r²SCAN gives the 90° Shockley partial in InP (No. 216) (Burgers vector 1/6⟨112⟩, line along ⟨110⟩, glide plane (111), core structure: glide set, with the double-period reconstruction, dipole array with cores 20 Å apart) (remark: not checked against measurements) a shortest In–P bond in the In dislocation core of 2.50 Å, a longest In–P bond length in the In dislocation core of 2.69 Å and a d_In-In (In core) of 2.79 Å.